DFT results

We ran r2SCAN+rVV10 on Br-adsorbed Pd(111) (θ = 3.8 Br/nm², initially adsorbate-free surface) (cell area 0.79 nm²) (remark: from a provisional projection; its electronic state is in doubt; r2SCAN+rVV10's magnetism here may be an artefact) and found that its mean ICOHP of the intact back bonds to Pd before the modification (surface Pd bonded to 1 Br of the added atoms) is -0.91 eV and its mean ICOHP of the intact back bonds to Pd after the modification (surface Pd bonded to 1 Br of the added atoms) is -0.86 eV.